{"compound": "Ca2Cu4Ga3", "space_group": "Cmce", "method": "r²SCAN", "Ca 3d contribution to N(EF) in states per eV per Ca atom": 0.33, "Cu 3d contribution to N(EF) in states per eV per Cu atom": 0.094, "Ga 4s contribution to N(EF) in states per eV per Ga atom": 0.056, "Ga 4p contribution to N(EF) in states per eV per Ga atom": 0.48}
{"compound": "AcAg₂BSe₄", "space_group": "I222, no. 23", "method": "r²SCAN", "effective mass of electrons along the crystallographic c axis [m_e]": 0.36, "electron effective mass along a [m_e]": 0.55, "electron effective mass along b [m_e]": 0.70}